| Crystal | Symmetry | Theory | Result |
|---|---|---|---|
| FeIrSi | Pnma | r2SCAN | mean Bader basin volume (Fe) 9.9 Å³; mean Bader basin volume (Ir) 18.6 Å³; mean Bader basin volume (Si) 9.6 Å³ |
| Th2N2Se | P-3m1 | r2SCAN | bulk modulus 123 GPa |
| PbNiTeO6 | P-31c | HSE06 | sizes of the largest moments within atomic spheres (Ni) 1.77 μB |
| KSbO3-type KBiO3 | - | r2SCAN | shear modulus 31.9 GPa; Young's modulus 82.2 GPa; Poisson ratio 0.29; density 5.83 g/cm³; hydrostatic bulk modulus 64.7 GPa; universal anisotropy index 0.56 |